unsupported (112) nanosheet comprising 8 cationic layers of t-ZrO<sub>2</sub> (P42/nmc), reference cell for hkl: 3.6 × 3.6 × 5.2 Å, adsorbate loading per face: 4 H<sub>2</sub>O per 37 Å² / PBEsol on r2SCAN+rVV10 geometries (remark: not checked against measurements; it may have no barrier to the lower form; only metastable) / energy relative to the bulk monoclinic (P21/c) phase and free H2O at 0 K -107.6 meV per cation